[MACE-MPA-0 (machine-learned potential)] tetragonal Co2Fe5Pd3 [P4/mmm, tetragonal]: lowest ω_opt(Γ) (< 0 if imaginary) = 59.72 cm^-1
[PBEsol] rhombohedral Ba2OS [R-3m, rhombohedral], biaxial ε_∥ = +1%, (0001) plane: lowest ω_opt(Γ) (< 0 if imaginary) = 64.44 cm^-1, one-third of the trace of the high-frequency dielectric tensor = 4.887, long-wavelength refractive index n_∞ averaged over polarisation directions = 2.211, birefringence (n_e − n_o) = 0.004
[MACE-MPA-0 (machine-learned potential)] trigonal ordered W0.125Mo0.875N [P3m1, trigonal]: lowest ω_opt(Γ) (< 0 if imaginary) = 50.10 cm^-1
[PBEsol] trigonal ordered InP0.5As0.5 [P3m1, trigonal]: lowest ω_opt(Γ) (< 0 if imaginary) = 44.53 cm^-1
[PET-OMat-S (machine-learned potential)] WTeO6 [P4/mmm]: lowest ω_opt(Γ) (< 0 if imaginary) = 53.19 cm^-1
[MACE-MPA-0 (machine-learned potential)] cubic Co7Ge6Ta4 [Im-3m, cubic]: lowest ω_opt(Γ) (< 0 if imaginary) = -31.44 cm^-1
[revPBE] BaSr2Zn3O6 [C2]: lowest ω_opt(Γ) (< 0 if imaginary) = 64.19 cm^-1
[MACE-MPA-0 (machine-learned potential)] MoReS4, sheet, uniaxial strain of -0.5% parallel to the shortest primitive vector: lowest ω_opt(Γ) (< 0 if imaginary) = 122.7 cm^-1
[MACE-MPA-0 (machine-learned potential)] orthorhombic ordered Sn0.25Ge0.25Si0.5O2 [Imm2, orthorhombic]: lowest ω_opt(Γ) (< 0 if imaginary) = 69.56 cm^-1
[PBEsol] tetragonal CCrHfN [P4/mmm, tetragonal]: lowest ω_opt(Γ) (< 0 if imaginary) = 147.8 cm^-1
[PBE+D3(BJ)] 6H-carborundum [P63mc, hexagonal], P63mc starting geometry (form 2): lowest ω_opt(Γ) (< 0 if imaginary) = 140.8 cm^-1, one-third of the trace of the high-frequency dielectric tensor = 7.056; vs observed: electronic permittivity 6.7 (6H, 300 K)
[Vashishta (force field)] zinc-blende InP [F-43m], -0.5% uniaxial strain along [110]: lowest ω_opt(Γ) (< 0 if imaginary) = 321.3 cm^-1
[PBE] rhombohedral Al2HfO6Sr [R32, rhombohedral]: lowest ω_opt(Γ) (< 0 if imaginary) = -225.0 cm^-1
[LAK] trigonal zinc silicon nitride (ZnSiN2) [P3m1, trigonal] (remark: doubtful): lowest ω_opt(Γ) (< 0 if imaginary) = 147.8 cm^-1
[MACE-MPA-0 (machine-learned potential)] cubic PtSiZr [F-43m, cubic]: lowest ω_opt(Γ) (< 0 if imaginary) = 217.0 cm^-1
[GFN1-xTB (tight binding)] rhombohedral N8Si5Zr [R-3m, rhombohedral]: lowest ω_opt(Γ) (< 0 if imaginary) = 154.2 cm^-1
[PBEsol] InAl3O6 [R3], +1% biaxial strain in the (0001) plane: lowest ω_opt(Γ) (< 0 if imaginary) = 172.7 cm^-1, one-third of the trace of the high-frequency dielectric tensor = 3.738, long-wavelength refractive index n_∞ averaged over polarisation directions = 1.933, birefringence (n_e − n_o) = -0.035
[CHGNet 0.3.0 (machine-learned potential)] tetragonal ordered Hf0.5Zr0.5O2 [P-4m2, tetragonal]: lowest ω_opt(Γ) (< 0 if imaginary) = -46.54 cm^-1
[MACE-MPA-0 (machine-learned potential)] monoclinic Co2IrRuSi4 [Pm, monoclinic]: lowest ω_opt(Γ) (< 0 if imaginary) = 104.7 cm^-1
[Tersoff (force field)] hexagonal silicon(IV) oxide (SiO2) [P6322, hexagonal]: lowest ω_opt(Γ) (< 0 if imaginary) = -186.5 cm^-1
[PET-OMat-S (machine-learned potential)] rhombohedral ordered Mg0.25Cd0.125Zn0.625S [R3m, rhombohedral]: lowest ω_opt(Γ) (< 0 if imaginary) = 27.11 cm^-1
[LDA] NbMo [Cmmm], -2% biaxial strain in the (001) plane: lowest ω_opt(Γ) (< 0 if imaginary) = 186.7 cm^-1
[CHGNet 0.3.0 (machine-learned potential)] L12 Fe3Pt, biaxial ε_∥ = -1%, (001) plane: lowest ω_opt(Γ) (< 0 if imaginary) = -60.02 cm^-1
[PET-MAD-S 1.6 (machine-learned potential)] rhombohedral strontium nitride chloride (Sr2NCl) [R-3m, rhombohedral], biaxial ε_∥ = -4.5%, (0001) plane: lowest ω_opt(Γ) (< 0 if imaginary) = 113.0 cm^-1